Calculated properties

Calculations on SnSi5 [P3m1] with DFT (LDA) yield a formation energy per atom of 0.10 eV atom⁻¹. With DFT-PBEsol, we obtain for cubic Mn₃Ge [Pm3̄n] a mean atomic volume of 11.2 Å3/atom. Calculations on Co₆Nb₇ mu phase ((0001) biaxial strain, ε = +1%) with PET-MAD-S 1.6 (machine-learned potential) yield an E(ε) − E(0) of 2.867 meV atom⁻¹ and an average in-plane stress (tensile positive) of 3.196 GPa. Calculations on cubic boron phosphide with PET-OMat-S+D3(BJ) (machine-learned potential) yield a theoretical Vickers hardness (Hv, empirical model) of 23.47 GPa, a vL (polycrystal) of 10.99 km s⁻¹, a transverse sound velocity vt of the polycrystalline aggregate of 7.148 km s⁻¹ and a Debye temperature (elastic) of 1037 K. Experimentally, it has a microindentation hardness of 32 GPa (sphalerite, 100 g load) and a Debye temperature of 982 K. With DFT-r2SCAN, we obtain for cubic AlInO₃ [Pm3̄m] a formation energy per atom of -2.08 eV atom⁻¹. Calculations on Janus PtSSe [P3m1] with PBE+D3(BJ) yield a computed Eg of 0.00 eV. With PBE+D3(BJ), we obtain for trigonal Pd₃P₂S₈ (palladium thiophosphate) [P3̄m1] ((0001) biaxial strain, ε = -0.5%) a hole eff. mass (directional harmonic avg.) of 1.199 mₑ, an E(ε) − E(0) of 0.143 meV atom⁻¹ and an average in-plane stress (tensile positive) of -0.144 GPa. Calculations on RhCu2Al6 [C2/m] (+1% uniaxial strain along [100]) with DFT-PBE yield a mean atomic volume of 16.7 Å3/atom.